Simulation summary

With rev-vdW-DF2, we obtain for the band of the rock of NH2 bonded to Si (the 2nd highest in wavenumber of 3 such; one mode per cell) at the reacting site after the step N-H* + Hf(NMe2)4 → N-Hf(NMe2)3* + HNMe2 on β-Si3N4(0001) with 6.0 NH2/nm² and 6.0 NH/nm² (cell area 1.5 nm²) (remark: not checked against measurements; the product may have lower forms; less sure, as it couples to atoms that were held) an infrared intensity (per cell, field normal to the surface) of 1.5 km/mol.
With binary-encounter-Bethe (BEB) theory on Hartree-Fock orbitals with an ωB97M-V threshold, we obtain for gaseous Mo(C2H4)(CO)4 (name: tetracarbonyl(ethylene)molybdenum) (remark: not checked against measurements; Hartree-Fock's electronic state may differ from DFT's) an electron-impact ionization rate coefficient (Maxwellian electrons, kT = 2 eV) of 9.1e-16 m³/s, an electron-impact ionization rate coefficient (Maxwellian electrons, kT = 3 eV) of 5.3e-15 m³/s, an electron-impact ionization rate coefficient (Maxwellian electrons, kT = 5 eV) of 2.8e-14 m³/s and an electron-impact ionization rate coefficient (Maxwellian electrons, kT = 10 eV) of 1.3e-13 m³/s.
Calculations on the reaction TiF* + H* → Ti* + HF* on Si-terminated C49-TiSi2(021) (axes a < c < b) with harmonic transition-state theory on RPBE//rev-vdW-DF2 (remark: only an estimate, as no saddle converged) yield a log10 of the forward rate constant in s⁻¹ (200 °C, per site at unit coverages) of -17.6, a log10 of the forward rate constant in s⁻¹ (300 °C, per site at unit coverages) of -12.3, a log10 of the forward rate constant in s⁻¹ (400 °C, per site at unit coverages) of -8.6 and a log10 of the backward rate constant in s⁻¹ (300 °C, per site at unit coverages) of 7.1.
With LAK on r²SCAN geometries, we obtain for an O atom (bonded to 2 Ga and 1 Zn; 3.79 Å from the defect) at an O vacancy holding one H (charge -1; as H on metal; the missing O was bonded to 3 In; nearest metals In at 1.9 Å, In at 1.9 Å, In at 2.0 Å, Zn at 2.9 Å and Ga at 3.5 Å) in a-InGaZnO4 cooled at a rate of 3 × 10¹² K/s (remark: such values missed their lab check; a learned potential made the glass; metals trap two of the electrons, and in HSE06 such forms are almost never as stable as charge +1; includes a lasting rearrangement of the glass) a quadrupole coupling C_Q of ¹⁷O of 2.95 MHz.
Calculations on a Si atom (bonded to 3 Si at 2.38 to 2.40 Å; 0.0 Å from the defect's centre; 0.6 Å into the Si from the interface) at a Si dangling bond (backed by three Si) (charge -1; 0.6 Å into the Si from the interface) in a stack of model structure 3 for the SiO2-on-Si(001) system with r²SCAN ΔSCF on HSE06 geometries (remark: atoms' shifts narrowly missed their lab check; one small model of the interface; the frozen core made Si's shifts 12% too large in test molecules) yield a core-level Si 2p binding-energy shift (relative to the mean line inside the Si without the defect) of -1.38 eV.
Calculations on the gas-phase dissociative electron attachment e⁻ + styrene → Ph⁻ + C2H3 with r²SCAN-D4//ωB97X-D3(BJ) (remark: not checked against measurements) yield a thermochemical threshold energy at 0 K of 3.74 eV.
With r2SCAN meta-GGA, we obtain for a substitutional N impurity at the O site in monoclinic Ga2O3 (O site, CN = 3 (Ga), d_avg = 1.91 Å, M = 1 μB (q = +2), 0 μB (q = +1), metastable at q = +1) (remark: such energies were too low in their lab check) a vertical emission energy if radiative (electron capture at charge +2) of 0.28 eV.
Calculations on interstitial H in hexagonal La2O3 (P-3m1) with HSE06 hybrid DFT (remark: this charge state isn't settled) yield a distance from the H atom to its nearest neighbour, O (charge +1) of 0.97 Å and a distance from the H atom to its nearest neighbour, O (charge -1) of 2.56 Å.
Calculations on the N_Rh defect 0.2 Å beneath the Al/Rh-terminated (110) surface of RhAl (N displaced from the lattice site after relaxation) with rev-vdW-DF2 (remark: metastable, as the impurity lies lower away from the site) yield a height of N above the clean surface's top atoms of 0.02 Å, a displacement of N from the lattice site of 1.32 Å, a distance from N to the nearest Al of 1.94 Å, a distance from N to the nearest Rh of 2.06 Å, a Bader charge of N of -1.89 e and a largest displacement of a host atom of 0.38 Å.
Calculations on the second transition state in the aqueous cleavage of the Si-O bond of Si(OSiH3)3-OH (a cluster model of SiO2) by two HF (3 further explicit waters, etchant at 1 mol/L, its parts already together, associative path; at this point: 2 H transfers) with ωB97M-V/SMD//B3LYP-D4 yield a Si-O Wiberg bond order (bond to the leaving group) of 0.64, an intrinsic atomic orbital charge on the central Si of 1.90 e and an intrinsic atomic orbital charge on the leaving O of -0.81 e.
With r²SCAN+rVV10//rev-vdW-DF2, we obtain for the reaction MoO(PhMe)* → Mo(PhMe)* + O* on Mo(110) (remark: this method puts whole depositions too far uphill) a reaction energy (each species adsorbed separately) of -0.12 eV.
With harmonic transition-state theory on r²SCAN+rVV10//rev-vdW-DF2, we obtain for the bond scission of adsorbed CH2CO that gives CH2C* and O* on iridium (211) (remark: the same calculation in rev-vdW-DF2 missed its lab check on barriers) a log10 of the forward rate constant in s⁻¹ (200 °C) of 7.3, a log10 of the forward rate constant in s⁻¹ (300 °C) of 8.0, a log10 of the forward rate constant in s⁻¹ (400 °C) of 8.5, a log10 of the backward rate constant in s⁻¹ (300 °C, per site at unit coverages) of 3.3 and a log10 of the reaction probability per collision from the gas (300 °C) of 0.0.